Simulation summary

| Formula | Symmetry | Functional | Result |
|---|---|---|---|
| YPt$_2$Si | Pnma | r2SCAN meta-GGA | incompressibility 156 GPa |
| Zn2MnWO6 | R3 | r²SCAN+U | ΔE$_f$ -1.95 eV atom⁻¹ |